Calculated properties

crystal, space group, system, functional, remark, result
ε-Fe(0001) surface, -, slab thickness = 9.6 Å, DFT-PBEsol, doubtful, density of states within about 0.2 eV of the Fermi level 1.676 states/eV per atom
CoAg, "R-3m, rhombohedral", -, DFT-PBEsol, -, density of states within about 0.2 eV of the Fermi level 1.119 states/eV per atom; mean Fermi velocity 3.204 10⁵ m/s; spin polarisation near the Fermi level -74.29 %; largest spin moment on one atom 1.825 μB
SnSiGe2, "P3m1, trigonal", -, DFT-PBEsol, -, density of states within about 0.2 eV of the Fermi level 0.088 states/eV per atom
CuAl7(110) surface, "Pmmm, orthorhombic", slab thickness = 6.8 Å, DFT-PBEsol, doubtful, density of states within about 0.2 eV of the Fermi level 0.367 states/eV per atom
NaFeAs(100) surface, "P4/nmm, tetragonal", slab thickness = 7.9 Å, DFT-PBE, -, density of states within about 0.2 eV of the Fermi level 0.521 states/eV per atom; spin polarisation near the Fermi level -28.69 %; largest spin moment on one atom 1.978 μB
TiZn, -, "(110) film, about 9 Å thick, with Al for the outermost Zn", DFT-PBE, -, density of states within about 0.2 eV of the Fermi level 0.843 states/eV per atom; spin polarisation near the Fermi level -12.34 %; largest spin moment on one atom 0.413 μB
Mn2CuAl, "Pmmm, orthorhombic", -, WC, -, density of states within about 0.2 eV of the Fermi level 0.812 states/eV per atom; mean Fermi velocity 3.132 10⁵ m/s; spin polarisation near the Fermi level -30.01 %; largest spin moment on one atom 2.583 μB
rock-salt LaS, Fm-3m, "(001) surface, 5.8 Å film", DFT-PBEsol, -, density of states within about 0.2 eV of the Fermi level 0.437 states/eV per atom
TaTe4, -, "(110) thin film, thickness of about 9 Å, with substitution of the outermost Te by Se", DFT-PBEsol, -, density of states within about 0.2 eV of the Fermi level 0.433 states/eV per atom
CoNiRu(010) surface, "Imm2, orthorhombic", slab thickness = 3.5 Å, DFT-PBEsol, -, density of states within about 0.2 eV of the Fermi level 2.418 states/eV per atom
MgYTl(10-10) surface, "P-62m, hexagonal", slab thickness = 19.6 Å, DFT-PBE, -, density of states within about 0.2 eV of the Fermi level 0.507 states/eV per atom
Au5Ag, C2/m, "(100) surface, 21.5 Å film", DFT (LDA), -, density of states within about 0.2 eV of the Fermi level 0.310 states/eV per atom
CoSO, "P3m1, trigonal", "2D form, thickness 1 layer", DFT (LDA), -, density of states within about 0.2 eV of the Fermi level 1.314 states/eV per atom; largest spin moment on one atom 0.000 μB
dhcp Co(0001) surface, -, slab thickness = 6.0 Å, DFT-PBE, -, density of states within about 0.2 eV of the Fermi level 1.275 states/eV per atom; spin polarisation near the Fermi level -77.95 %; largest spin moment on one atom 1.761 μB
PdS2, Pbca, "(010) surface, 8.4 Å film", DFT (LDA), -, density of states within about 0.2 eV of the Fermi level 0.332 states/eV per atom
InGaTe2, R-3m, "(11-20) surface, 8.5 Å film", RPBE, -, density of states within about 0.2 eV of the Fermi level 0.368 states/eV per atom